DFT-r2SCAN gives the O interstitial at the Σ9 [11̄0](114) symmetrical tilt boundary in bcc W (O boundary coverage Γ = 1/(0.21 nm²), extension normal to the boundary at 0 K with the in-plane lattice clamped, bicrystal with 34 sites, least width 4.5 Å and 13 Å between adjacent boundaries) (remark: not checked against measurements; the boundary with O rearranged before its highest stress) a change in the ideal tensile strength from the clean boundary's of -19.0 %.

DFT-PBEsol gives Re substituting for Mo at the Σ9 (114)[1-10] symmetric tilt grain boundary in bcc Mo (Re boundary coverage Γ = 1/(0.21 nm²), extension normal to the boundary at 0 K with the in-plane lattice clamped, bicrystal with 36 sites, least width 4.5 Å and 14 Å between adjacent boundaries) (remark: not checked against measurements) a change in the ideal tensile strength from the clean boundary's of 12.9 %.